Simulation summary

Calculations on Pm-3m KZnF3(100) deposited on Pm-3m SrTiO3(100) with r2SCAN+rVV10 yield an ideal work of separation of 1.94 J/m2, a shortest nearest-neighbour distance across the interface of 1.97 angstrom and an interface dipole Δ of 1.61 eV.
With r2SCAN+rVV10 with HSE06 band edges, we obtain for P2_1/c TaON(100) grown on Pca2_1 ZrO2(100) a valence band offset Ev(TaON) − Ev(ZrO2) of 1.45 eV and a conduction band offset Ec(TaON) − Ec(ZrO2) of -0.969 eV.
Calculations on Fm-3m NaBr(100) grown on Fm-3m SrS(100) with r2SCAN+rVV10 with HSE06 band edges yield a valence band offset Ev(NaBr) − Ev(SrS) of -1.47 eV and a conduction band offset Ec(NaBr) − Ec(SrS) of 0.450 eV.
With r²SCAN, we obtain for Zr2Te (10-10) (#189) a vacuum work function of 3.66 eV.